compound  case  theory  remark  effective piezoelectric coefficient d33,f of a clamped film along the film normal [pm/V]
wurtzite Al0.75Sc0.25N doped with 8.33% B on the cation sites  (0001) film, εxx = εyy = +1%, single SQS cell (Al32Sc12B4N48), single ferroelectric domain  DFT (r2SCAN)  the same calculation in r2SCAN+rVV10 missed its lab check  10.90